Simulation summary

monoclinic C₂H₅ClN₆PbS in P2₁/c, monoclinic by r2SCAN+rVV10 => theoretical band gap 3.44 eV